When a Ga atom (bonded to 2 C, and to O of the surface) of intact adsorbed GaEt3 on InGaZnO4 (amorphous, bare surface) (coverage 0.86 per nm²) is calculated with HSE06 ΔSCF on r²SCAN+rVV10 geometries (remark: its lab check passed, but had no case like this; one small patch, and a learned potential made the glass; partly dissociated, with a bond stretched by over 18%; at best metastable, as a reacted form is lower), the XPS chemical shift of Ga 2p3/2 from the substrate component is -0.10 eV.